Crystal  Symmetry  Case  Theory  Remark  Result
diamond cubic Si  Fd-3m  Al on Si's site next to Ga on Si's site, charge -1, spin 1/2, about C3v symmetry, nucleus: Si with 3 Si at 2.34 to 2.36 Å and 1 Ga at 2.37 Å, 2.37 Å from the atom with the most spin, mean of 3 alike  PBEsol on HSE06 geometries  -  spin density integrated over the atom's Voronoi cell 0.030 electrons
4H-SiC  P63mc  P on C's site next to interstitial H, 4H polytype, charge +1, spin 1/2, on the hexagonal site of C, about Cs symmetry, nucleus: Si with 4 C at 1.87 to 1.89 Å, 4.08 Å from the atom with the most spin, mean of 2 alike  HSE06  this charge is never the stable one  spin density integrated over the atom's Voronoi cell 0.009 electrons; site-projected net spin of s character (PAW sphere) 0.002 electrons; p-orbital spin population in the atom's PAW sphere 0.005 electrons
m-HfO<sub>2</sub>  -  Co<sub>Hf</sub> center, charge 0, spin 5/2, about C1 symmetry, nucleus: Hf with 7 O at 2.04 to 2.24 Å, 3.78 Å from the atom with the most spin  PBEsol on HSE06 geometries  a lower, rearranged state exists  spin density integrated over the atom's Voronoi cell 0.011 electrons